compound; space group; method; result
MoPt2Ge2Si; Pmc21; r²SCAN; "average volume of molybdenum atoms by Bader partitioning 14.8 Å³; average volume of platinum atoms by Bader partitioning 19.5 Å³; average volume of germanium atoms by Bader partitioning 14.1 Å³; average volume of silicon atoms by Bader partitioning 11.2 Å³"
Co3Ni2; R-3m; r²SCAN; "fractional change in magnetic moment per fractional change in volume 0.43; bulk modulus −V(∂P/∂V) 220 GPa"
GaMgAg2Se4; I-4; r2SCAN+rVV10; ΔH_f -0.56 eV atom⁻¹
C24H34N2O12; P-1; r2SCAN+rVV10; ΔH_f -0.45 eV atom⁻¹
ZnRh2Fe; P4/mmm; r²SCAN; DOS at E_F 0.35 per eV per atom
AgPd5Te; P4/mmm; r²SCAN; "real part ε_1 of the complex permittivity for 633 nm light -6.7; ε″(633 nm) 20"
Sc4CS2; Cmmm; r²SCAN; DOS at E_F 0.45 per eV per atom
NpNa5O4; C2/m; r²SCAN; ΔH_f -1.98 eV atom⁻¹
Fe6Ca2P5; I4/mmm; r²SCAN; "closest Fe–P contact distance 2.26 angstrom; closest Ca–P contact distance 3.10 angstrom"
AlNi3Y2Ge4; P-4m2; r²SCAN; "imaginary dielectric function ε_2 (interband only) at 0.5 eV 56; imaginary dielectric function ε_2 (interband only) at 0.75 eV 28; imaginary dielectric function ε_2 (interband only) at 1 eV 21; imaginary dielectric function ε_2 (interband only) at 1.25 eV 14; imaginary dielectric function ε_2 (interband only) at 1.5 eV 16; imaginary dielectric function ε_2 (interband only) at 2 eV 17"
AuAg2; Cmcm; r²SCAN; "ħω_p (intraband, unscreened) 8.02 eV; minimum Drude plasma frequency over polarization directions 7.93 eV; −Re(ε)/Im(ε) at a wavelength of 633 nm 4.0; α_s (opaque sample) 15 %; visible light transmittance of a 10 nm film 54 %; spectral width of the indefinite-permittivity range 0.00 eV"
MgHoRbBr6; P-31c; r2SCAN+rVV10; "m_h (∥ ab) 3.5 mₑ; m_h* along c 9.5 mₑ"
FeOF; I41/a; r2SCAN+U; "average volume of iron atoms by Bader partitioning 7.8 Å³; average volume of oxygen atoms by Bader partitioning 13.1 Å³; average volume of fluorine atoms by Bader partitioning 12.6 Å³"
Ca2Mg4Zn; R-3m; r²SCAN; "number of electrons in occupied 3d states per Zn atom 10; centroid of the occupied Zn 3d PDOS (E_F = 0) -7.23 eV"
Ca3IrO6; P21/c; r²SCAN; Weiss constant θ -194 K
CrCuAgF6; C2/c; r2SCAN+U; V/N 13.6 Å³ per atom
AuNaS; Ccce; r²SCAN; "closest Au–S contact distance 2.31 angstrom; closest Na–S contact distance 2.80 angstrom"
W5V6Nb; Immm; r²SCAN; "number of electrons in occupied 4d states per Nb atom 4.4; centroid of the occupied Nb 4d PDOS (E_F = 0) -1.94 eV; number of electrons in occupied 3d states per V atom 3.9; centroid of the occupied V 3d PDOS (E_F = 0) -1.54 eV; number of electrons in occupied 5d states per W atom 5.0; centroid of the occupied W 5d PDOS (E_F = 0) -2.15 eV"
CrAgIO6; P-31c; r²SCAN; "number of electrons in occupied 2p states per O atom 4.8; centroid of the occupied O 2p PDOS (E_F = 0) -3.83 eV"
Al9Co2Y; P6/mmm; r²SCAN; "shear modulus 56.2 GPa; Young's modulus (Y) 142 GPa; Poisson's ratio (μ) 0.26; theoretical density 3.73 g/cm3; bulk modulus −V(∂P/∂V) 100 GPa; universal anisotropy 0.29"
Cu3Y3Sb4; I-43d; r²SCAN; "convex hull distance ΔE_hull 8 meV per atom; cohesion energy 4.25 eV atom⁻¹; theoretical density 7.16 g/cm3; SOC-corrected formation energy -0.830 eV atom⁻¹"
GaHf4Se8; R-3m; r2SCAN+rVV10; "Drude plasma frequency 2.29 eV; root mean square (RMS) electron velocity on the Fermi surface 4.04 ×10⁵ m/s; product of electrical resistivity ρ and carrier mean free path λ 39.3 ×10⁻¹⁶ Ω m²; minimum unscreened plasma frequency 0.63 eV; largest principal value of ω_p 2.77 eV; resistivity–mean free path product along the best axis 26.9 ×10⁻¹⁶ Ω m²"
Al2Au2AgSr; P-3m1; r²SCAN; Fermi-level density of states g(E_F) in the presence of SOC 0.28 per eV per atom
Pt2SeS; P-4m2; r²SCAN; "C11 189 GPa; C12 52.8 GPa; C13 116 GPa; C33 295 GPa; C44 22.8 GPa; C66 9.6 GPa"
C4H2KN5O6; P21/c; r2SCAN+rVV10; "convex hull distance ΔE_hull 688 meV per atom; cohesion energy 4.57 eV atom⁻¹; theoretical density 2.11 g/cm3"
PtRhY; Imma; r²SCAN; bulk modulus K 174 GPa
Ir4EuB4; P42/n; r²SCAN; C16 29.3 GPa
Pu2CuKCl8; P-1; r2SCAN+rVV10; "convex hull distance ΔE_hull 66 meV per atom; cohesion energy 4.03 eV atom⁻¹; theoretical density 4.49 g/cm3; SOC-corrected formation energy -2.093 eV atom⁻¹"
Zn2Ta3N; P4132; r²SCAN; "shear modulus 133 GPa; Young's modulus (Y) 334 GPa; Poisson's ratio (μ) 0.25; theoretical density 13.6 g/cm3; bulk modulus −V(∂P/∂V) 224 GPa; universal anisotropy 0.02"
Hf4CaS8; R-3m; r²SCAN; "imaginary dielectric function ε_2 (interband only) at 3 eV 10; imaginary dielectric function ε_2 (interband only) at 5 eV 3.0"
HfPdSr2O6; P21/c; r²SCAN; ΔH_f -2.65 eV atom⁻¹
Y3SrS4; Cmmm; r²SCAN; "ħω_p (intraband, unscreened) 5.03 eV; minimum Drude plasma frequency over polarization directions 4.83 eV; lowest plasmon frequency 2.63 eV; transparency bandwidth above the plasmon resonance 1.30 eV; −Re(ε)/Im(ε) at a wavelength of 633 nm 3.1; α_s (opaque sample) 30 %"